Calculated properties

tetragonal PbSeO3 (P4_1, no. 76) was studied in r²SCAN, where its G-modulus equals 15 GPa and its Young modulus equals 40 GPa.
Within G₀W₀@r2SCAN, tetragonal BeB2S4 (I-4, no. 82) is found to have a calculated direct QP gap (G₀W₀+SOC) of 3.78 eV and a calculated energy difference between the lowest direct and fundamental quasiparticle gaps (G₀W₀ including spin–orbit coupling) of 0.00 eV.
Within r²SCAN, trigonal Ti3Ag5Au2C2 (P-3m1, no. 164) is found to have an electron-phonon resistivity at 300 K of 11 μΩ cm.
Within r²SCAN, orthorhombic Cs4NiPdBiP3 (Amm2, no. 38) is found to have a G-modulus of 9 GPa and a Young modulus of 22 GPa.
rhombohedral Ni4O3(O2) (R-3m, no. 166) was studied in r2SCAN+U, where its maximum local magnetic moment equals 1.66 Bohr magnetons, its magnetic polarization J equals 0.00 T and its E(lowest non-FM order) − E(FM) equals -85 meV per magnetic atom.
orthorhombic SrTi2O5 (Cmcm, no. 63) was studied in r²SCAN, where its G-modulus equals 56 GPa and its Young modulus equals 148 GPa.
Within r²SCAN, tetragonal VRu2Rh8Ir (P4/mmm, no. 123) is found to have an atomic volume of 14 A^3/atom.
chernovite-(Y) (YAsO4) was studied in G0W0 with the Bethe-Salpeter equation (from r2SCAN), where its calculated optical gap E_opt from G_0W_0 plus the Bethe-Salpeter equation equals 6.43 eV, its lowest G₀W₀-BSE excitation energy at Q = 0 equals 6.43 eV and its calculated binding energy of the exciton associated with the optical gap equals 0.76 eV.
Within r²SCAN, rhombohedral Sc7Se6S (R-3, no. 148) is found to have a formation energy from the elements of -1.9 eV/atom.
tetragonal AcMgAl3 (I-4m2, no. 119) (spin-orbit: if heavy) was studied in Ziman's formula (on r2SCAN's electron-phonon coupling, with PBEsol's spin-orbit correction), where its r2SCAN phonon-limited temperature coefficient of resistivity α at 300 K with any correction for spin-orbit coupling equals 0.374 % per K.
orthorhombic KNiF5 (P2_12_12_1, no. 19) was studied in r²SCAN, where its formation energy from the elements equals -2.2 eV/atom.
Experimentally, V2O5 (Pmmn) has a band gap of 2.23 eV. V2O5 (Fdd2) was studied in HSE, where its calculated bandgap equals 4.2 eV.
KVS2 (R-3m) was studied in r²SCAN (remark: the magnetic order is undecided), where its magnetic moment equals 0.5 μ_B/atom.
Within r²SCAN, rhombohedral Hf3O (R-3c, no. 167) is found to have a calculated bandgap of 0.0 eV.
rhombohedral ScIn17N18(11-20) surface (R3m, no. 160) was studied in r2SCAN+rVV10, where its E_surf equals 1.7 J/m².
tetragonal RbBaYWO6 (P4_2/mmc, no. 131) was studied in strained cells' levels (r2SCAN, without spin-orbit coupling), where its conduction-band deformation potential equals 0.5 eV.
orthorhombic Co2GaAs (Pmm2, no. 25) (compare: mixture) was studied in LDA against the same mixture relaxed again, where its LDA decomposition energy (compound minus competing-phase mixture) equals -172 meV atom⁻¹.
Within r2SCAN with the gap of HSE06, with independent particles, triclinic AlVO4 (P-1, no. 2) (gap: HSE06, wavelength: 248, period: 100, width: 30, height: 150) is found to have a film refractive index at 248 nm of 2.30 and a k (film, λ = 248 nm) of 1.48.
Within r²SCAN, monoclinic Ca3Mg(CO3)4 (P2_1, no. 4) is found to have a magnetic moment of 0.0 μ_B/atom.
orthorhombic RuOsSi4 (Cmce, no. 64) (carriers: holes) was studied in PBEsol, with HSE06's band energies, where its hole mobility μh along the most favorable axis, calculated with full matrix elements equals 1400 cm²/(V s), its μ(m*_DOS/m0)^(3/2) for holes equals 120 cm²/(V s), its momentum relaxation time τm for holes equals 160 fs, its magnitude of the Seebeck coefficient at a hole concentration of 10¹⁸ cm⁻³ in that model equals 240 μV K⁻¹, its acoustic scattering fraction of the p-type resistivity ρac/ρ (nearest 5%) equals 0.00 % and its HSE06 valence-band density-of-states mass equals 0.20 m_e.
In experiments on Cu2ZnSiSe4 (wurtz-stannite, Pmn21), the band gap is 2.2 eV (indirect, E parallel to c, extrapolated to 0 K). Within HSE, Cu2ZnSiSe4 (I-4) is found to have a calculated bandgap of 1.9 eV.
rhombohedral MgZnNi3O8 (R-3m, no. 166) (temperature: 300) was studied in Boltzmann equation in r2SCAN+U, where its mean phonon thermal conductivity κph at 300 K calculated using r2SCAN with a Hubbard U correction equals 18.7 W/mK, its lattice thermal conductivity along the least conductive direction at 300 K (BTE, r2SCAN+U) equals 7.42 W/mK, its lattice thermal conductivity anisotropy κ_max/κ_min at 300 K (r2SCAN+U, BTE) equals 3.28, its mean relative phonon linewidth at 300 K (BTE, r2SCAN+U) equals 1.10 % and its proportion of κ_lat due to intermode phonon tunnelling at 300 K (Boltzmann transport, r²SCAN+U) equals 1.97 %.
Within r²SCAN, monoclinic BeWO(PO4)2(110) surface (P2/c, no. 13) is found to have an E_surf of 0.5 J/m².
orthorhombic U8VMo2Tc(112) surface (Pmmm, no. 47) was studied in DFT-LDA, where its vacuum work function equals 4.0 eV.